Simulation summary

[DFT-r2SCAN] chalcopyrite BeSnAs2 (I-42d): net spin moment = 0.00 μB per atom